Calculated properties

cubic CaF2 (calcium fluoride) (Fm-3m, cubic), Ge-on-Ca substitution (GeCa)
functional: G0W0@r2SCAN + r2SCAN relaxation energies
remark: the host's gap may be too narrow; not converged with the cell's size; not checked against measurements
transition level (2+/0) above E_v: 5.22 eV

MgO (magnesium oxide), Na-on-Mg substitution (NaMg)
functional: DD-RSH-CAM
remark: a lower state may be missing; the carriers may be the host's own; a charge may not be stable; the host's gap may be too wide; this method missed its lab check
donor level (+/0) above E_v: 0.36 eV
donor ionization energy (+/0): 8.16 eV

HfZrO4 (Pc), C on O's site, an ordered alloy, in its lowest form at each charge
functional: DFT-r2SCAN
remark: not checked against measurements
transition level (2+/2-) above E_v: 2.21 eV
dε(+2/-2)/dP, referenced to the VBM: 5 meV/GPa
pressure dependence of the (+2/-2) level depth below E_C, d(E_C − E_T)/dP: 8 meV/GPa

diamond cubic Si (Fd-3m), Ag on Si's site, net spin 2 μB at charge +1 and 1 μB at charge 0
functional: DD-r2SCAN
remark: the spin is unsure
donor level (+/0) above E_v: 0.26 eV
donor ionization energy (+/0): 0.89 eV
measured: Si (Fd-3m): defect level above the valence band = 0.34 eV (for Ag, donor, substitutional), defect level below the conduction band = 0.8208 eV (for Ag, donor, optical ionisation threshold, approximate, photothermal ionisation spectroscopy)

monoclinic YAl3N4 (yttrium aluminum nitride) (Cm, monoclinic), B-on-Y substitution (BY), an ordered alloy
functional: DFT-HSE06
remark: the host's gap may be too narrow
transition level (2+/0) above E_v: 1.10 eV
transition level (2+/0) below E_c: 2.64 eV

ferroelectric NbLiO3, Ru-on-Nb substitution (RuNb)
functional: r2SCAN with HSE06 band edges
remark: less sure for a partly filled d or f shell; the host's gap is unsure
donor level (+/0) above E_v: 1.72 eV
donor ionization energy (+/0): 3.31 eV
acceptor ionization energy (0/-): 3.19 eV
acceptor level (0/-) below E_c: 1.84 eV
double acceptor level (-/2-) above E_v: 3.54 eV
double acceptor level (-/2-) below E_c: 1.49 eV

m-HfO2, P-on-O substitution (PO), on the 4e site with 3 Hf + 1 O neighbours at a mean 2.19 Å
functional: r2SCAN with HSE06 band edges
remark: the host's gap may be too narrow; this method missed its lab check
transition level (3+/+) above E_v: 2.76 eV
transition level (3+/+) below E_c: 2.92 eV
transition level (+/-) above E_v: 3.38 eV
transition level (+/-) below E_c: 2.31 eV

Sn substituting for Se in free-standing monolayer 2H-MoSe2
functional: dielectric-dependent range-separated hybrid r2SCAN
remark: the defect holds the carrier little better than the perfect sheet does; a charge is only barely stable; such values missed their lab check
double acceptor level (-/2-) above E_v: 2.41 eV
double acceptor level (-/2-) below E_c: 0.03 eV
vacuum-referenced (-1/-2) charge transition level: -3.58 eV